Formula & Space group & System & Theory & Remark & Result \\
\hline
Sc₃Te₄ & #12 & (110) face, 11.6-Å-thick slab & MACE-MPA-0 (machine-learned potential) & - & specific surface energy 0.51 J/m² \\
ScZr2Rh4Zn & R-3m & - & hybrid DFT (HSE06) & - & density of electronic states g(E) within roughly 0.4 eV on either side of the Fermi level 0.418 states/eV per atom \\
ScZr₅Zn₄ & #123 & (110) face, 4.6-Å-thick slab & DFT (r2SCAN) & - & density of electronic states g(E) within roughly 0.2 eV on either side of the Fermi level 1.048 states/eV per atom \\
SrPdAu4 & P-6m2 & - & r²SCAN+rVV10 & doubtful & density of electronic states g(E) within roughly 0.4 eV on either side of the Fermi level 0.247 states/eV per atom \\
CoAu₃Cu₂Sn₆ & #12 & (100) face, 19.4-Å-thick slab & hybrid DFT (HSE06) & - & calculated energy gap 0.00 eV \\
Mg₂C₃ & #58 & (100) face, 15.8-Å-thick slab & DFT-PBEsol & - & specific surface energy 1.48 J/m² \\
SrIn₂I₄ & #12 & (100) face, 12.2-Å-thick slab & r²SCAN-L & - & CBM depth below vacuum 3.08 eV \\
SrBi₂O₆ & #162 & niobium substitutional on bismuth, 16.7% Nb doping & DFT (r2SCAN) & doubtful: two programs disagree under PBEsol & refractive index at 193 nm 1.990 \\
modified spinel Mg₂SiO₄ & - & bismuth substitutional on silicon, substituted fraction x = 1/4 & AM05 & doubtful: it includes the strain energy of another functional's geometry & ΔE_sub 7.06 eV \\
KRhSe₂ & #164 & (10-10) face, 16.5-Å-thick slab & TASK & - & valence band maximum below the vacuum level 2.81 eV \\
MoCr & #65 & (010) face, 6.4-Å-thick slab & PBEsol+SOC & doubtful & magnetic moment per atom 0.24 μ_B/atom \\
rhombohedral BiAlO3 & R3c & - & hybrid DFT (HSE06) & - & calculated widest gap in the density of states around EF 4.138 eV; calculated energy gap between occupied and unoccupied states 4.138 eV \\
RhPd & #164 & (0001) face, 8.9-Å-thick slab & TM & - & calculated energy gap 0.00 eV \\
ordered LaIn₀.₅Ga₀.₅ & #225 & (110) face, 13.5-Å-thick slab & v2-sregTM & - & E_vac − EF 3.20 eV \\
TiRh2Si & I4/mmm & (100) surface, 3.9 Å film & DFT (r2SCAN) & - & avg. NN distance rNN 2.441 angstrom; extent of the slab's atomic coordinates along the surface normal 2.129 angstrom; shortest interatomic distance d_min 2.441 angstrom \\
In₂GaAs₃ & #36 & (100) face, 4.1-Å-thick slab & rev-vdW-DF2 & doubtful: it includes the strain energy of another functional's geometry & specific surface energy 0.50 J/m² \\
wurtzite-stannite MgCu₂SiS₄ & - & palladium substitutional on copper, substituted fraction x = 1/8 & DFT (LDA) & - & total spin magnetic moment of the cell 0.971 μ_B; largest local magnetic moment (spin contribution) 0.367 μ_B \\
A15 Ti3Ir & Pm-3n & Nb substituting for Ti, 1 in 24 & hybrid DFT (HSE06) & doubtful: the cells may differ in a second way, such as a distortion that only some of them made, so their differences needn't come from the stated change & ΔE_sub -0.31 eV \\
Sc3ZrSn2 & P-4m2 & Hf substituting for Zr, 1 in 4 & PET-OMat-S (machine-learned potential) & - & ΔE_sub 0.22 eV \\
ordered Sn₀.₅Si₁.₅GeC & #42 & (110) face, 12.3-Å-thick slab & DFT-PBEsol & - & calculated energy gap 0.26 eV \\
ordered Cs₀.₅K₀.₅S₀.₅Se₀.₅ & #156 & - & SevenNet-0 (machine-learned potential) & - & cell volume per atom 38.2 Å³ per atom \\
Sc₂ZrGaN & #123 & neutral scandium vacancy, 30-atom simulation cell & hybrid DFT (HSE06) & - & density of electronic states g(E) within roughly 0.4 eV on either side of the Fermi level 0.376 states/eV per atom \\
MnNi3Zn2 & P-3m1 & (10-10) surface, 3.5 Å film & DFT (r2SCAN) & - & density of electronic states g(E) within roughly 0.2 eV on either side of the Fermi level 0.543 states/eV per atom; spin polarization near EF -18.46 % \\
BSe & #164 & sheet, 2-layer & rVV10 & - & cleavage energy Ecl 0.36 J/m² \\
Ca2Cu2Ga & Immm & (100) surface, 6.3 Å film & DFT (LDA) & - & E_vac − EF 2.71 eV \\
Nb3Mo3AgAl & R3 & neutral Nb-on-Ag antisite, 32-atom cell, from the pure elements & DFT (LDA) & doubtful: it includes the strain energy of another functional's geometry & formation energy -1.21 eV \\
AgIn5 & P4/mmm & - & hybrid DFT (HSE06) & - & calculated energy gap 0.00 eV \\
BaAu₄In₆ & #187 & lead substitutional on indium (11-fold site), substituted fraction x = 1/18 & r²SCAN+rVV10+SOC & doubtful & density of electronic states g(E) within roughly 0.4 eV on either side of the Fermi level 0.366 states/eV per atom \\
NiCo₂Se₄ & #141 & antimony substitutional on selenium, substituted fraction x = 1/16 & PET-MAD-S 1.6 (machine-learned potential) & - & ΔE_sub 0.91 eV \\
A15 Nb₃Te & - & selenium substitutional on tellurium, substituted fraction x = 1/8 & DFT (r2SCAN) & - & density of electronic states g(E) within roughly 0.4 eV on either side of the Fermi level 0.492 states/eV per atom \\
ordered Ta₀.₅Nb₀.₅Ru₃ & #139 & hafnium substitutional on tantalum, substituted fraction x = 1/4 & DFT (r2SCAN) & - & density of electronic states g(E) within roughly 0.4 eV on either side of the Fermi level 1.099 states/eV per atom \\
RbZnAuTe₂ & #67 & - & DFT-PBEsol & doubtful & me* 0.28 m0 \\